Calculations on LaMg2Au4Al (space group R-3m) with DFT (r2SCAN) yield a minimum Mg–Au interatomic distance of 2.72 Å, a minimum Au–Al interatomic distance of 2.73 Å and a minimum La–Au interatomic distance of 3.19 Å. Calculations on La3MnAl3Ge2 (space group P-62m) with DFT (r2SCAN) yield a minimum Mn–Al interatomic distance of 2.77 Å, a minimum Al–Ge interatomic distance of 2.90 Å and a minimum La–Mn interatomic distance of 2.99 Å. With DFT (r2SCAN), we obtain for La$_{2}$PdSn$_{2}$ (space group C2/m) a minimum Pd–Sn interatomic distance of 2.71 Å, a minimum La–Sn interatomic distance of 3.20 Å and a minimum La–Pd interatomic distance of 3.22 Å. With r2SCAN+rVV10, we obtain for Pb2PdBr6 (space group P21/c) a minimum Pd–Br interatomic distance of 2.46 Å and a minimum Pb–Br interatomic distance of 2.97 Å.